Within SevenNet-0 (machine-learned potential), Pb substituting for Sn (site 2 of 3) in La2Pd3TiSn4 (C222) (1 in 12) is found to have a substitution energy E_sub of 0.59 eV.

The (112̄0) facet of Ba₆NiCu (P3̄1c, no. 163) (film thickness 7.6 Å) was studied in DFT-HSE06 (remark: doubtful: it includes the strain energy of another functional's geometry), where its surface formation energy equals 0.40 J/m2.

The (001) surface of SrHN (Cmcm) (10.8 Å film) was studied in DFT (LDA), where its electron affinity equals 1.79 eV.

The (112̄0) facet of δ-Pd₂Al₃ (P3̄m1, no. 164) (film thickness 6.3 Å) was studied in DFT-r2SCAN, where its work function Φ equals 4.66 eV.

Within HSE06+D3(BJ), a sheet of YPSe4 (P-1) (1 layer) is found to have a theoretical minimum direct band gap of 2.491 eV and a hole conductivity effective mass (directional harmonic mean) of 1.085 m0.

Within DFT-PBEsol, CoNi₅ (P6̄m2, no. 187) is found to have an aggregate shear-wave velocity V_S of 3.203 km/s and a Debye temperature derived from elastic moduli of 489.1 K.

A neutral Zn_Sc center in Sc₃Co₂Zn₃ (P6̄2m, no. 189) (24-atom simulation cell, with respect to the elemental phases) was studied in DFT-PBEsol, where its E_form equals 1.21 eV.

Within DFT-r2SCAN, a neutral Ti-on-Mg antisite in MgTi4N5 (Immm) (50-atom cell, from the pure elements) is found to have an E_form of -1.63 eV.

Within DFT-r2SCAN, a neutral Mn_Au center (site 3 of 5) in MnAu₁₂Ag₃ (P4/mmm, no. 123) (32-atom simulation cell, with respect to the elemental phases) is found to have an E_form of -0.52 eV.

A Pb_In center (site 4 of 6) in In₆AlSb₇ (Cm, no. 8) (sublattice concentration 1/18) was studied in r2SCAN+rVV10 (remark: doubtful), where its net magnetic moment of the simulation cell (spin only) equals 0.257 μ_B and its max. atomic spin moment m_s equals 0.028 μ_B.

Within SOGGA11, RbKPtTe2 (Imm2) is found to have a cell volume per atom of 40.1 Å³ per atom.

Within HISS, a (110) thin film of CuGeP₂ (about 8 Å thick, orientation given in the ordered crystal's axes, with antimony in place of the outermost phosphorus) is found to have an E_vac − E_VBM of 5.25 eV.

Within HSEsol, a 2D slab of Hf₂S₂SeTe (Pm, no. 6) (1L) is found to have a theoretical band gap E_g of 0.43 eV.

Within DFT-PBEsol, the (100) facet of Ti₅Pd (Cmmm, no. 65) (film thickness 8.7 Å) is found to have a mean density of states in a window of roughly ±0.2 eV centred on E_F of 1.523 states/eV per atom.

Within r2SCAN+SOC, a neutral B_C center in LaB₂C (R3̄m, no. 166) (48-atom simulation cell, with respect to the elemental phases) (remark: doubtful: it includes the strain energy of another functional's geometry) is found to have an E_form of 0.89 eV.

NbNi₂Al (P4/mmm, no. 123) was studied in DFT-PBEsol, where its cell volume per atom equals 12.7 Å³ per atom.

Within DFT-HSE06, a Na_W center in W₂C (P3̄1m, no. 162) (sublattice concentration 1/18) is found to have a substitution energy E_sub of 1.82 eV.

NiAuSn₃ (P2₁/c, no. 14) was studied in DFT (LDA), where its mean density of states in a window of roughly ±0.4 eV centred on E_F equals 0.450 states/eV per atom.

Within DFT-HSE06, the (101̄1) facet of MgRh₂Bi₄ (R3̄m, no. 166) (film thickness 7.7 Å) is found to have a work function Φ of 4.22 eV.

Co₃Pd (P6₃/mmc, no. 194) was studied in MEAM (force field), where its arithmetic mean of the Voigt and Reuss shear moduli equals 128.7 GPa, its polycrystalline Young's modulus (Hill) equals 333.0 GPa, its stiffness matrix element C11 equals 512.9 GPa, its stiffness matrix element C12 equals 172.1 GPa, its stiffness matrix element C13 equals 158.9 GPa and its stiffness matrix element C33 equals 428.1 GPa.

Within PBEsol+SOC, Al₂SSe₂ (I4₁md, no. 109) is found to have a theoretical max. energy gap near E_F of 2.523 eV and a theoretical highest occupied to lowest unoccupied eigenvalue gap of 2.523 eV.

The (100) facet of Cs₂MoOF₅ (I4mm, no. 107) (film thickness 6.4 Å) was studied in r2SCAN+D3(BJ), where its total magnetic moment per atom equals 0.11 Bohr magnetons per atom.

PtGaGe (F4̄3m, no. 216) was studied in DFT-r2SCAN, where its lattice parameter a equals 5.968 Å, its ρ equals 10.54 g/cm³, its mean NN distance equals 2.584 Å and its separation of the closest pair of atoms equals 2.584 Å.

Within DFT-HSE06, a neutral S interstitial in CsVS2O8 (P-3) (36-atom cell) (remark: doubtful) is found to have a theoretical max. energy gap near E_F of 2.794 eV.

The (001) facet of LuNiAl₂ (Cmcm, no. 63) (film thickness 16.9 Å) was studied in DFT-r2SCAN, where its surface formation energy equals 1.98 J/m2.

Within mBEEF, a Si_P center in Al₄PAsSb₂ (Amm2, no. 38) (sublattice concentration 1/4) (remark: doubtful: it includes the strain energy of another functional's geometry) is found to have a substitution energy E_sub of 2.16 eV.

The (112̄0) facet of Eu₂O₂S (P3̄m1, no. 164) (film thickness 5.8 Å) was studied in DFT-HSE06 (remark: doubtful: differences from other cells or methods may come from unequal k-meshes, smearings or other settings), where its max. atomic spin moment m_s equals 5.974 μ_B.

A neutral Cu-on-Si antisite in Ag2CuSiS4 (I-4) (32-atom cell, from the pure elements) was studied in DFT (LDA) (remark: doubtful: it includes the strain energy of another functional's geometry), where its E_form equals 2.42 eV.

A neutral V_Ca center in CaAu₂Si₂ (I4/mmm, no. 139) (25-atom simulation cell, with respect to the elemental phases) was studied in DFT-r2SCAN, where its E_form equals 3.66 eV.

PdTeI (P4₂/mmc, no. 131) was studied in DFT-r2SCAN, where its lattice parameter a equals 7.987 Å, its length of lattice vector c equals 5.745 Å, its ρ equals 6.541 g/cm³, its mean NN distance equals 2.654 Å and its separation of the closest pair of atoms equals 2.609 Å.

Within rVV10, a 2D slab of InSbSSe₂ (P3m1, no. 156) (1L) is found to have a conduction-band effective mass of 0.16 m0.

MnFeGe (Pmmn, no. 59) was studied in DFT-HSE06 (remark: doubtful: it includes the strain energy of another functional's geometry), where its heat of formation equals -0.05 eV per atom.